DFT results

initially bare TiN(100), then modified (added H: 1.4 per nm²), recoil ejection of TiH from the surface, kick along the outward normal to the group TiH as a whole, which has 5 Ti-N bonds to the surface and whose Ti lies 1.75 Å below the highest atom, 0.71 nm² cell at 0 K, one trajectory after a recoil of 8.95 eV; r²SCAN molecular dynamics; rise of the TiH (at 119.8 fs): 3.52 Å; rise of the TiH (at 157.3 fs): 4.00 Å
amorphous In-Ga-Zn oxide (In:Ga:Zn = 2:3:1), O atom (bonded to 2 Ga and 1 Zn; to 1 In, 1 Ga and 1 Zn without the defect; 3.40 Å from the defect) at an O vacancy with one H 3.9 Å away (charge -1; as H on metal; the missing O was bonded to 1 In, 2 Ga and 1 Zn; the metals nearest to the vacant site are Zn at 1.5 Å, Ga at 1.8 Å, Ga at 2.1 Å, Zn at 2.6 Å and In at 3.6 Å); DFT (r2SCAN) (remark: not checked against measurements; a learned potential made the glass; metals trap two of the electrons, and in HSE06 such forms are almost never as stable as charge +1; without the cell's charged background, about 0.2 eV higher per unit of positive charge; with the core hole its sign may differ); initial-state O 1s binding-energy shift (relative to its element's mean in the defect-free film): -0.56 eV; initial-state O 1s binding-energy shift (relative to the same atom without the defect): -0.09 eV
a single Na adatom on monolayer 1T-PtSe2; r²SCAN+rVV10 (remark: may depend on the cell and k-mesh); distance to the nearest Se atom (at the easiest hop's saddle): 2.81 Å; height above the clean surface's outermost atom (at the easiest hop's saddle): 2.11 Å; Bader charge (at the easiest hop's saddle): 0.88 e; magnitude of its Hirshfeld spin moment (at the easiest hop's saddle): 0.01 μB
cubic CdS (#216), point defect Pd_Cd; r²SCAN with HSE06 band edges (remark: such peaks were too low in GaN); emission peak if radiative (electron capture at charge +1): 1.06 eV